DFT results

OFR2 gives La3InGe in Fmmm a near-Fermi-level density of states (DOS, window half-width ≈ 0.4 eV) of 0.900 states/eV per atom.
SevenNet-0 (machine-learned potential) predicts that a neutral native P interstitial in tetragonal Al3PAs2 in I-4m2 (30-site supercell, all Δμ = 0 relative to the elemental phases) has an E_f of 2.14 eV.
HSE06 predicts that tetragonal Sc2RuCo in P4/mmm (remark: doubtful) has an avg. Fermi velocity vF of 7.711 10⁵ m/s.
r2SCAN+SOC predicts that a (10-10)-oriented surface of trigonal Ta2W in P-3m1 (7.9 Å thick layer) has a computed E_gap of 0.00 eV.